Relaxed structures from a DFT study of B on Ga's site next to Mg on Ga's site in GaAs (F-43m)

They can include metastable forms, forms that only their symmetry keeps from distorting, and reference structures, such as a clean host or a free molecule. Many lattices were held, and may come from another functional. Learned potentials proposed many of the starting structures, and made any amorphous part.

A supercell with the defect (32 As, 1 B, 30 Ga and 1 Mg atoms, charge -1), relaxed in r2SCAN:
64
Lattice="0 0 -11.3358 11.3362 0 0 0 -11.3362 0" pbc="T T T"
Ga 8.518 -8.482 -11.313
Ga 5.61 -5.626 -11.332
B 2.81 -2.883 -11.295
Ga 0.053 -0.064 -11.33
Mg 5.636 -0.052 -11.301
As 1.538 -4.12 -10.074
As 4.024 -1.624 -10.075
As 1.42 -9.923 -9.927
As 7.119 -9.872 -9.883
As 4.249 -7.098 -9.913
As 9.958 -7.041 -9.924
As 7.073 -4.24 -9.928
As 9.899 -1.414 -9.923
Ga 2.835 -5.623 -8.555
Ga 0.04 -2.814 -8.562
Ga 5.567 -2.837 -8.568
Ga 2.811 -0.093 -8.567
Ga 8.503 -11.298 -8.495
Ga 0 -8.503 -8.511
Ga 5.698 -8.493 -8.487
Ga 8.496 -5.654 -8.512
As 4.242 -9.958 -7.132
As 9.939 -9.921 -7.064
As 1.422 -7.066 -7.113
As 7.088 -7.064 -7.063
As 4.247 -4.263 -7.076
As 9.939 -4.238 -7.117
As 1.406 -1.422 -7.072
As 7.045 -1.419 -7.134
Ga 2.841 -8.513 -5.677
Ga 8.495 -8.511 -5.664
Ga 5.661 -5.66 -5.655
Ga 11.324 -5.673 -5.681
Ga 2.834 -2.837 -5.663
Ga 8.486 -2.825 -5.683
Ga 0.011 0.001 -5.654
Ga 5.659 -0.004 -5.676
As 1.41 -4.261 -4.255
As 1.433 -9.956 -4.225
As 7.081 -9.929 -4.244
As 4.238 -7.05 -4.236
As 9.915 -7.095 -4.247
As 7.052 -4.243 -4.232
As 4.249 -1.421 -4.24
As 9.961 -1.436 -4.243
Ga -0.001 -8.524 -2.834
Ga 5.635 -8.494 -2.842
Ga 8.484 -5.67 -2.839
Ga 2.817 -5.619 -2.778
Ga 0.054 -2.848 -2.778
Ga 5.638 -2.82 -2.771
Ga 2.85 -0.034 -2.765
Ga 8.52 -0.032 -2.847
As 7.132 -1.447 -1.454
As 9.939 -9.955 -1.406
As 4.228 -9.883 -1.442
As 1.402 -7.087 -1.417
As 7.054 -7.067 -1.413
As 9.927 -4.274 -1.423
As 4.087 -4.1 -1.26
As 1.581 -1.595 -1.25
Ga 2.833 -8.501 -0.029
Ga 0.048 -5.625 -0.015
Ga 8.505 -2.846 -0.036

A supercell with the defect (32 As, 1 B, 30 Ga and 1 Mg atoms, charge -1), relaxed in HSE06:
64
Lattice="0 0 -11.3358 11.3362 0 0 0 -11.3362 0" pbc="T T T"
Ga 8.517 -8.484 -11.315
Ga 5.61 -5.622 -11.332
B 2.809 -2.887 -11.295
Ga 0.054 -0.063 -11.33
Mg 5.632 -0.054 -11.302
As 1.542 -4.117 -10.079
As 4.02 -1.63 -10.08
As 1.42 -9.921 -9.925
As 7.118 -9.874 -9.885
As 4.249 -7.097 -9.914
As 9.958 -7.042 -9.925
As 7.074 -4.24 -9.927
As 9.901 -1.414 -9.924
Ga 2.836 -5.622 -8.557
Ga 0.042 -2.816 -8.563
Ga 5.568 -2.836 -8.57
Ga 2.812 -0.095 -8.57
Ga 8.504 -11.3 -8.497
Ga 0.001 -8.502 -8.509
Ga 5.697 -8.496 -8.488
Ga 8.497 -5.656 -8.512
As 4.241 -9.959 -7.132
As 9.938 -9.92 -7.066
As 1.423 -7.064 -7.112
As 7.087 -7.065 -7.066
As 4.247 -4.262 -7.077
As 9.94 -4.238 -7.117
As 1.405 -1.422 -7.074
As 7.045 -1.419 -7.134
Ga 2.84 -8.514 -5.676
Ga 8.496 -8.509 -5.664
Ga 5.662 -5.661 -5.656
Ga 11.327 -5.67 -5.678
Ga 2.835 -2.836 -5.665
Ga 8.487 -2.827 -5.681
Ga 0.01 0 -5.656
Ga 5.661 -0.003 -5.675
As 1.413 -4.256 -4.254
As 1.433 -9.959 -4.225
As 7.081 -9.926 -4.244
As 9.916 -7.093 -4.248
As 4.238 -7.05 -4.236
As 7.049 -4.243 -4.231
As 4.248 -1.42 -4.241
As 9.961 -1.436 -4.243
Ga 0 -8.524 -2.835
Ga 5.635 -8.495 -2.841
Ga 8.485 -5.67 -2.838
Ga 2.819 -5.619 -2.777
Ga 0.056 -2.846 -2.775
Ga 5.633 -2.821 -2.769
Ga 2.848 -0.04 -2.76
Ga 8.519 -0.032 -2.846
As 7.13 -1.447 -1.455
As 9.94 -9.954 -1.407
As 4.226 -9.884 -1.443
As 1.402 -7.087 -1.419
As 7.053 -7.066 -1.413
As 9.927 -4.272 -1.423
As 4.079 -4.094 -1.254
As 1.587 -1.603 -1.24
Ga 2.833 -8.501 -0.029
Ga 0.049 -5.624 -0.015
Ga 8.505 -2.844 -0.035

A supercell with the defect (32 As, 1 B, 30 Ga and 1 Mg atoms, charge -1), relaxed in PBEsol:
64
Lattice="0 0 -11.3358 11.3362 0 0 0 -11.3362 0" pbc="T T T"
Ga 8.522 -8.479 -11.317
Ga 5.61 -5.624 -11.333
B 2.81 -2.894 -11.294
Ga 0.057 -0.067 -11.329
Mg 5.636 -0.055 -11.293
As 1.54 -4.117 -10.079
As 4.014 -1.631 -10.083
As 1.422 -9.922 -9.927
As 7.122 -9.865 -9.884
As 4.249 -7.097 -9.913
As 9.96 -7.039 -9.926
As 7.072 -4.237 -9.929
As 9.897 -1.412 -9.925
Ga 2.834 -5.621 -8.555
Ga 0.041 -2.814 -8.565
Ga 5.566 -2.833 -8.569
Ga 2.809 -0.097 -8.569
Ga 8.505 -11.295 -8.497
Ga 0.001 -8.502 -8.51
Ga 5.698 -8.492 -8.484
Ga 8.496 -5.654 -8.514
As 4.241 -9.961 -7.134
As 9.94 -9.921 -7.065
As 1.422 -7.064 -7.112
As 7.088 -7.062 -7.063
As 4.249 -4.263 -7.076
As 9.939 -4.237 -7.119
As 1.404 -1.421 -7.072
As 7.044 -1.416 -7.138
Ga 0.011 -11.333 -5.653
Ga 2.84 -8.514 -5.677
Ga 8.496 -8.51 -5.664
Ga 5.662 -5.661 -5.654
Ga 11.324 -5.671 -5.679
Ga 2.835 -2.837 -5.665
Ga 8.485 -2.825 -5.685
Ga 5.661 -0.001 -5.674
As 1.41 -4.258 -4.256
As 1.437 -9.96 -4.222
As 7.082 -9.928 -4.242
As 4.237 -7.051 -4.236
As 9.916 -7.094 -4.246
As 7.048 -4.24 -4.232
As 4.247 -1.42 -4.241
As 9.963 -1.438 -4.245
Ga 0 -8.525 -2.835
Ga 5.634 -8.495 -2.843
Ga 8.483 -5.668 -2.84
Ga 2.817 -5.619 -2.778
Ga 0.056 -2.847 -2.775
Ga 5.631 -2.821 -2.769
Ga 2.847 -0.042 -2.758
Ga 8.523 -0.033 -2.849
As 7.131 -1.446 -1.456
As 9.941 -9.958 -1.405
As 4.227 -9.885 -1.442
As 1.402 -7.089 -1.418
As 7.052 -7.066 -1.415
As 9.927 -4.275 -1.423
As 4.079 -4.096 -1.256
As 1.59 -1.609 -1.238
Ga 2.833 -8.5 -0.029
Ga 0.051 -5.623 -0.015
Ga 8.506 -2.846 -0.037

A supercell with the defect (32 As, 1 B, 30 Ga and 1 Mg atoms, charge -1), relaxed in RPBE:
64
Lattice="0 0 -11.3358 11.3362 0 0 0 -11.3362 0" pbc="T T T"
Ga 8.519 -8.482 -11.321
B 2.808 -2.892 -11.299
Ga 0.059 -0.069 -11.331
Mg 5.638 -0.061 -11.283
As 1.544 -4.112 -10.081
As 4.016 -1.628 -10.096
As 1.422 -9.922 -9.925
As 7.112 -9.873 -9.892
As 4.249 -7.098 -9.912
As 9.958 -7.039 -9.927
As 7.07 -4.235 -9.928
As 9.895 -1.413 -9.925
Ga 2.831 -5.619 -8.558
Ga 0.042 -2.814 -8.566
Ga 5.562 -2.825 -8.573
Ga 2.815 -0.098 -8.573
Ga 8.502 -11.293 -8.499
Ga 0 -8.501 -8.511
Ga 5.698 -8.493 -8.485
Ga 8.494 -5.653 -8.515
As 4.24 -9.962 -7.136
As 9.941 -9.92 -7.065
As 1.423 -7.063 -7.113
As 7.09 -7.062 -7.063
As 4.249 -4.262 -7.078
As 9.939 -4.236 -7.12
As 1.405 -1.421 -7.073
As 7.043 -1.416 -7.14
Ga 0.014 -11.332 -5.651
Ga 2.84 -8.514 -5.679
Ga 8.496 -8.51 -5.664
Ga 5.662 -5.66 -5.654
Ga 11.322 -5.672 -5.68
Ga 2.835 -2.838 -5.665
Ga 8.483 -2.825 -5.686
Ga 5.661 -0.001 -5.674
As 1.41 -4.26 -4.257
As 1.443 -9.96 -4.218
As 7.082 -9.928 -4.242
As 4.236 -7.052 -4.235
As 9.916 -7.095 -4.246
As 7.047 -4.236 -4.229
As 4.247 -1.42 -4.24
As 9.962 -1.439 -4.244
Ga -0.001 -8.527 -2.835
Ga 5.634 -8.498 -2.84
Ga 8.482 -5.669 -2.841
Ga 2.818 -5.619 -2.778
Ga 0.057 -2.844 -2.775
Ga 5.628 -2.82 -2.763
Ga 2.851 -0.043 -2.75
Ga 8.52 -0.033 -2.848
As 9.942 -9.96 -1.404
As 4.243 -9.897 -1.427
As 1.404 -7.092 -1.418
As 7.05 -7.065 -1.414
As 9.927 -4.274 -1.425
As 7.123 -1.437 -1.448
As 4.074 -4.094 -1.254
As 1.593 -1.611 -1.237
Ga 2.838 -8.505 -0.028
Ga 0.053 -5.623 -0.014
Ga 5.607 -5.622 0.001
Ga 8.503 -2.844 -0.039
